DFT results

r2SCAN+rVV10 gives KDyTe2 (R-3m) (remark: 4f moments left out) a net magnetization of 0.00 μB per atom.

r2SCAN+rVV10 predicts that K4Ti9Sb6Te6 (R-3m) (remark: the magnetic order is undecided) has a net magnetization of 0.04 μB per atom.